Q³ α-cristobalite SiO2(101) surface (4.9 SiOH nm⁻²), band of the O-H stretch of hydrogen-bonded OH bonded to Si (the lower in wavenumber of 2 such; one mode per cell) at the reacting site after the step O-H* + SiMe3(NEt2) → O-SiMe2(NEt2)* + CH4, 1.6 nm² cell by r2SCAN+rVV10 (remark: such values missed their lab check in r2SCAN+rVV10; the product may have lower forms) → band position (harmonic approximation) 2492 cm^-1, harmonic frequency of the deuterated isotopologue (D replacing H) 1838 cm^-1
Mo2C [Pbcn], Cr migration by the interstitial mechanism, axes a < c < b by r²SCAN → QTAIM (Bader) net atomic charge of Cr at the saddle point 0.38 e, Cr magnetic moment at the saddle point 0 μ_B, relaxation volume ΔV_rel at the transition state 14.3 Å^3, shortest Cr-Mo interatomic distance at the saddle point 2.13 Å, shortest Cr-C interatomic distance at the saddle point 2.15 Å